First-principles data

| Crystal | Case | Method | Remark | Result |
|---|---|---|---|---|
| amorphous In-Ga-Zn oxide (In:Ga:Zn = 3:1:1) | O atom (bonded to 2 In, 1 Ga and 1 Zn; 3.09 Å from the defect) at an O vacancy (charge +2; the missing O was bonded to 2 In and 2 Zn; nearest metals Zn at 2.2 Å, Zn at 2.7 Å, In at 2.9 Å, Ga at 3.1 Å and Ga at 3.1 Å) | HSE06 on r2SCAN geometries | such values missed their lab check; a learned potential made the glass | ¹⁷O quadrupolar coupling constant C_Q 1.67 MHz |
| HCN adsorbed on Al-terminated γ-TiAl(110) | - | r2SCAN+rVV10//rev-vdW-DF2 | the same calculation in rev-vdW-DF2 missed its lab check; the slab's lower magnetic state isn't used | binding energy to the surface (negative if bound) -2.63 eV; reaction energy to form it from the gases CH4, NH3 and H2 0.96 eV |
| gas-phase dissociative electron attachment e⁻ + Ge(OMe)3 → Ge(OMe)2 + OCH3⁻ | - | B2GP-PLYP-D3(BJ)//ωB97X-D3(BJ) | not checked against measurements | thermochemical reaction threshold ΔE(0 K) 0.02 eV |
| Zr(NEtMe)4 adsorbed on α-cristobalite SiO2(101) with 2.4 OSiMe3 and 2.4 OH per nm² | adsorbed without dissociation, 0.61/nm² | r2SCAN+rVV10 | one of several forms of this termination | total Bader charge summed over the adsorbate atoms, net of nuclear charge 0.01 e; vacuum level shift upon adsorption 0.08 eV |